Simulation summary

[DFT (r2SCAN)] ordered Cd₀.₈Mg₀.₂Te in R3m, rhombohedral (remark: without LO-TO splitting): top zone-centre optical mode = 263 1/cm
[DFT-PBEsol] CaF₆W in P312, trigonal (remark: doubtful: differences from other cells or methods may come from unequal k-meshes, smearings or other settings): min. optical phonon freq. at Γ (imag. as negative) = 78.68 1/cm
[hybrid DFT (HSE06)] La4CdNiO4 in Cmmm: vt (polycrystal) = 1.651 km s⁻¹, θD^el = 198.2 K
[DFT (r2SCAN)] RuIn3 in P42/mnm (remark: without LO-TO splitting): top zone-centre optical mode = 246 1/cm